DFT results

[r²SCAN] HfZr₅Si₃ (Amm2, #38): mean distance from Zr to its 11 nearest neighbours = 3.057 Å
[r²SCAN] Hf₂Zr₄Si₃ (Amm2, #38): mean distance from Zr to its 11 nearest neighbours = 3.055 Å